Computed values

We ran r2SCAN on CoInTiSe3 [P21/m] and found that its distance to the next valence band of its spin is 0.03 eV.
When BaCa2ZnO4 [Cmcm] is calculated with r2SCAN, the electrons per atom (filled shells, Ba 5p) is 5.9, the band centre from the valence band top (filled shells, Ba 5p) is -11.01 eV, the electrons per atom (filled shells, Zn 3d) is 9.9, the band centre from the valence band top (filled shells, Zn 3d) is -4.97 eV, the electrons per atom (filled shells, O 2p) is 5.4 and the band centre from the valence band top (filled shells, O 2p) is -1.28 eV.
When Sr3Rh4As4 [I-43m] is calculated with r2SCAN, the field gradient Vzz (As) is -8.22 ×10²¹ V/m², the field gradient's asymmetry (As) is 0.00, the quadrupole coupling size (As) is 61.8 MHz and the highest NQR line (As) is 30.9 MHz.
When double perovskite Sr2NiMoO6 [I4/m] is calculated with r2SCAN+U, the mean spins with what they induce (Ni) is 2 μB.
When SrScInCl6 [P-31c] is calculated with r2SCAN+rVV10, the distance to the next valence band is 0.36 eV.
When Ca3Cu4Al4 [I-43m] is calculated with r2SCAN, the reflectance (450 nm) is 59 %, the reflectance (550 nm) is 62 %, the reflectance (633 nm) is 64 % and the reflectance (650 nm) is 65 %.
When Ta2PdSe2S4 [C2/m] is calculated with r2SCAN+rVV10, the elastic constant (C46) is -2.8 GPa.
When C18H17ClFNOS [P21] is calculated with HSE06, the theoretical band gap is 3.87 eV.
We ran r2SCAN on RuRhCuGe [F-43m] and found that its formation energy is -0.19 eV/atom.
We ran r2SCAN shifted to the HSE06 gap on Li6Sr3Ta2O11 [Pmma] and found that its refractive index at long wavelengths is 1.85, its electronic permittivity is 3.43, its refractive index at 589 nm is 1.88, its birefringence at long wavelengths is 0.025, its birefringence at 589 nm is 0.027 and its Abbe number is 44.
We ran r2SCAN on Hf4AgSi4 [C2/m] and found that its states at Fermi level with spin-orbit coupling is 0.34 per eV per atom.
When K2Zr7Cl18 [P-1] is calculated with HSE06, the theoretical band gap is 1.09 eV.